First-principles data

When Mn$_8$SrBa$_{15}$I$_{48}$ in P1 is calculated with r2SCAN+U+rVV10, the shear modulus is 9 GPa and the Young's modulus is 24 GPa.

We ran PBEsol on Hf3GeN in Cmcm and found that its shear modulus is 101 GPa and its Young's modulus is 256 GPa.

When WTa$_8$Ti$_7$C$_{16}$ in P$\bar{1}$ is calculated with r2SCAN, the shear modulus is 224 GPa and the Young's modulus is 540 GPa.

When Fe$_3$MnTa$_2$ in P6$_3$/mmc is calculated with r2SCAN, the shear modulus is 103 GPa and the Young's modulus is 261 GPa.

We ran r2SCAN on IrRu in P$\bar{6}$m2 and found that its shear modulus is 176 GPa and its Young's modulus is 455 GPa.

We ran r2SCAN on ErTl2 in Cmmm and found that its shear modulus is 28 GPa and its Young's modulus is 73 GPa.

We ran r2SCAN+U+rVV10 on CoP2O6 in C2/c and found that its shear modulus is 42 GPa and its Young's modulus is 106 GPa.

We ran r2SCAN on Co$_7$Sc$_3$B$_2$ in P6$_3$/mmc and found that its shear modulus is 42 GPa and its Young's modulus is 115 GPa.

When IrCd$_3$Hg$_8$Te$_8$S$_4$ in Cm is calculated with r2SCAN+rVV10, the shear modulus is 10 GPa and the Young's modulus is 28 GPa.

We ran PBEsol on Pd$_2$Rh in P$\bar{3}$m1 and found that its shear modulus is 86 GPa and its Young's modulus is 230 GPa.

We ran r2SCAN on Al$_5$Mn$_2$V in I4/mmm and found that its shear modulus is 95 GPa and its Young's modulus is 221 GPa.

When Ga$_2$AsSe in P4/mmm is calculated with r2SCAN+rVV10, the shear modulus is 51 GPa and the Young's modulus is 127 GPa.